Computed values

1. tetragonal VYSi (P4/nmm, No. 129): r²SCAN unscreened intraband plasma energy 3.09 eV, lowest bare plasma energy over all polarisations 1.88 eV, position of the lowest plasmon resonance 16.01 eV, solar absorptance at zero transmittance 50 %, luminous transmittance of a 10 nm thick film 25 %, hyperbolic bandwidth 0.00 eV
2. monoclinic Bi3InLa (P21/m, No. 11): r²SCAN+rVV10 La 5d partial density of states at the Fermi level per eV per La atom 0.23, La 4f partial density of states at the Fermi level per eV per La atom 0.081, In 5s partial density of states at the Fermi level per eV per In atom 0.14, In 5p partial density of states at the Fermi level per eV per In atom 0.15, Bi 6s partial density of states at the Fermi level per eV per Bi atom 0.021, Bi 6p partial density of states at the Fermi level per eV per Bi atom 0.28
3. NaGaSi2O6 (C2/c): r²SCAN stiffness matrix element C46 11.6 GPa
4. BaInCl3 (P21/m): r²SCAN+rVV10 Vzz(Ba) -6.37 ×10²¹ V/m², ηQ(Ba) 0.85, absolute value of the nuclear quadrupole coupling constant of barium 36.3 MHz, maximum barium nuclear quadrupole resonance (NQR) frequency 20.2 MHz, Vzz(In) -2.57 ×10²¹ V/m², ηQ(In) 0.61
5. cubic AuPF6 (Fm-3m, No. 225): r²SCAN (remark: elastically unstable) density ρ 4.02 g/cm3
6. orthorhombic ZnTaTi (Cmme, No. 67): r²SCAN E_form -0.1 eV atom⁻¹
7. Na7Fe3O8 (P-1): HSE theoretical min. direct gap 3.71 eV
8. monoclinic Ti4CaS8 (C2/m, No. 12): r²SCAN (remark: metallic, and in good metals electrons carry most of the heat) B/G 1.63, P-wave velocity VP 5.52 km s⁻¹, S-wave velocity VS 3.21 km s⁻¹, Debye velocity 3.56 km s⁻¹, TD 381 K, minimum lattice contribution to the thermal conductivity 0.86 W/(m K)